Simulation summary

When substitutional Ce on the Hf site at the 90° head-to-tail (011) domain wall of orthorhombic Pca2_1 HfO$_2$ (twin wall (a,b,c) → (a,c,b), defect of charge 0 at fractional coordinates (0, 0, 0) of the nonpolar parent phase, one per 74 Å² of wall, no oxygen leaves its cation tetrahedron as the wall moves) is calculated with PBEsol on r2SCAN+rVV10 geometries (remark: not checked against measurements; the wall slides freely from some places), the highest overall climb for the wall to pass the defect (easier direction) is 0.172 eV and the highest overall climb for the wall to pass the defect (harder direction) is 0.242 eV.

We ran r2SCAN + T-matrix and Boltzmann transport on a B atom occupying a Si lattice site in beta-silicon nitride (defects of charge -1, no scattering by free electrons or holes, mean over crystal directions) (remark: this method missed its lab check on dopants that give free carriers; the defect's scattering is probably a little low; this method makes the pure crystal's conductivity far too high; a defect's relative effect may be much too large) and found that its threshold defect concentration (lowering the lattice thermal conductivity at 300 K by 10%) is 5e+19 cm⁻³ and its threshold defect concentration (lowering the lattice thermal conductivity at 300 K by 50%) is 8.6e+20 cm⁻³.

When the gas-phase reaction TaHF4 → TaF3 + HF is calculated with transition-state theory on ωB97M-V//PBE0-D3(BJ) (remark: not checked against measurements; the saddle lies below the separated products), the log10 of the high-pressure rate constant in s⁻¹ (200 °C) is -15.9, the log10 of the high-pressure rate constant in s⁻¹ (300 °C) is -10.7 and the log10 of the high-pressure rate constant in s⁻¹ (400 °C) is -7.1.

When one copper atom incorporated on the niobium sublattice of NbSi$_2$ at 0.7 Å below the silicon-terminated (10$\bar{1}$2) face is calculated with RPBE on rescaled rev-vdW-DF2 geometries (remark: the same calculation in rev-vdW-DF2 missed its lab check on pure metals), the substitution energy (Cu taken from solid Cu, Nb returned to solid Nb) is 1.55 eV and the segregation energy (from the like site 4.1 Å deep, negative if this site is favored) is -1.69 eV.

We ran HSE06 ΔSCF on r2SCAN+rVV10 geometries on a C atom (in a molecule with no bond to the surface; bonded to 3 C and Ru; one of 2 alike) of intact adsorbed Ru(EtCp)2 on a-InGaZnO$_4$ (6.9 OH/nm²) (0.86 nm⁻² coverage) (remark: not checked against measurements; one small patch, and a learned potential made the glass; the surface is metastable, as it has a lower form) and found that its core-level C 1s binding-energy shift (relative to C bonded to 3 C and Ru in gaseous Ru(EtCp)2) is -0.38 eV.

We ran RPBE on r2SCAN+rVV10 geometries on one vanadium atom on free-standing monolayer 1H-WS$_2$ with a vacancy of one tungsten and all its six sulfur neighbours (remark: the same calculation in r2SCAN+rVV10 missed its lab check; the empty opening is metastable) and found that its binding energy (at its deepest site, against the free atom, positive if bound) is 6.42 eV and its energy relative to an adatom on the pristine sheet (at its deepest site) is -4.87 eV.

We ran r2SCAN+rVV10 on aniline adsorbed on hydroxylated β-Ga2O3(010), with 5.8 terminal OH and 5.8 bridging OH per nm² (molecular adsorbate, areal density 0.73 nm⁻²) and found that its shortest bond from adsorbate N to surface Ga is 2.18 Å, its shortest hydrogen bond (N-H···O, from the adsorbate's H to the acceptor) is 2.16 Å, its largest change in C-N bond length on adsorption is 0.037 Å and its largest change in N-H bond length on adsorption is 0.012 Å.

When wurtzite-type AlN with scandium substituted on 33.3% of the cation sites ((0001) film, +2% biaxial strain, one Al$_{32}$Sc$_{16}$N$_{48}$ SQS, single-domain) is calculated with r2SCAN (remark: not checked against measurements), the elastic constant C11 is 295 GPa, the elastic constant C12 is 135 GPa, the elastic constant C13 is 128 GPa, the elastic constant C33 is 166 GPa and the elastic constant C44 is 117 GPa.

When the gas-phase reaction Sc(iPr-fmd)3 → Sc(iPr-fmd)2 + iPr-fmd (iPr-fmd: N,N'-diisopropylformamidinato) is calculated with r2SCAN-D4//PBE0-D3(BJ) (remark: not checked against measurements), the bond dissociation enthalpy at 298 K is 449.7 kJ/mol.

We ran r2SCAN-D4/SMD//B3LYP-D4 on HF$_2$⁻-induced rupture of the Si–H bond of SiHF$_2$-H in aqueous media (3 added explicit waters, c(etchant) = 1 mol/L, along the associative path) (remark: this method missed its lab check; in ωB97M-V/SMD it lies below a neighboring minimum, so is no barrier from that side) and found that its Gibbs energy of the second transition state relative to the separated reactants (Si-F forms and H transfer, 25 °C) is 11.5 kJ/mol.

When the reaction H2* + Br* → HBr* + H* on Si-terminated TaSi2(10-12) is calculated with RPBE//rev-vdW-DF2 (remark: not checked against measurements), the reaction energy (each species adsorbed separately) is 0.83 eV.

We ran PBEsol on HSE06 geometries on a Ni atom occupying a Hf lattice site in monoclinic hafnia (charge -1, spin 1/2, about C1 symmetry, nucleus: Ni with 6 O at 1.86 to 2.22 Å, part of the defect and with the most spin) (remark: transition-metal guests' couplings missed their lab check; the ground state is unsure; much of the isotropic part may be the PAW potential's error; the orbital term is left out, and may be large) and found that its isotropic ⁶¹Ni hyperfine coupling a is 39.8 MHz.